Task: estimate the dielectric-dependent PBE0 result for a-Al0.6Sr0.4O1.3/GaN (remark: a learned potential made the glass).
Answer: calculated dielectric film band gap (Eg) 6.16 eV

Q: What does dielectric-dependent PBE0 give for a-Ca2La2O5/4H-SiC (remark: a learned potential made the glass)?
A: The calculated dielectric film band gap (Eg) is 5.06 eV.

Q: What does dielectric-dependent PBE0 give for a-Al0.5Sn0.5O1.5N0.17/GaN (remark: a learned potential made the glass)?
A: The calculated dielectric film band gap (Eg) is 3.76 eV.

Task: estimate the dielectric-dependent PBE0 result for a-Al0.9Ho0.1O0.91N0.39/GaN (remark: a learned potential made the glass; 4f levels left out).
Answer: calculated dielectric film band gap (Eg) 5.43 eV

Q: What does dielectric-dependent PBE0 give for amorphous Y0.8P0.2O1.7 on 4H-SiC (remark: a learned potential made the glass)?
A: The calculated dielectric film band gap (Eg) is 6.32 eV.

Task: estimate the dielectric-dependent PBE0 result for a-YO1.29N0.14/4H-SiC (remark: a learned potential made the glass).
Answer: calculated dielectric film band gap (Eg) 4.31 eV

Q: What does dielectric-dependent PBE0 give for a-Al0.9Mg0.1O1.45/GaN (remark: a learned potential made the glass)?
A: The calculated dielectric film band gap (Eg) is 7.08 eV.

Task: estimate the dielectric-dependent PBE0 result for a-Nb0.6Zr0.4O2.3/4H-SiC (remark: a learned potential made the glass).
Answer: calculated dielectric film band gap (Eg) 5.17 eV